| crystal | symmetry | system | method | remark | result |
|---|---|---|---|---|---|
| AuCoS₂ | P6₃/mmc, No. 194 | (112̄0) face, 6.6 Å film | SevenNet-l3i5 (machine-learned potential) | - | γ_surf 0.5 J/m² |
| Co₅Cu₂Al₇ | P4/mmm, No. 123 | Ir_Co center (site 2 of 3), 20% Ir | HSEsol | doubtful: the cells may be in different spin or electronic states, so their differences needn't come from the stated change | density of states N(E) averaged over approximately EF ± 0.4 eV 0.208 states/eV per atom |
| YCu4Al2 | I4/mmm | (101) surface, 4.0 Å film | vdW-DF3-opt2 | - | density of states N(E) averaged over approximately EF ± 0.2 eV 0.598 states/eV per atom |
| SrY₄In₅ | P4/mmm, No. 123 | (110) face, 10.6 Å film | HISS | doubtful: it includes the strain energy of another functional's geometry | γ_surf 0.8 J/m² |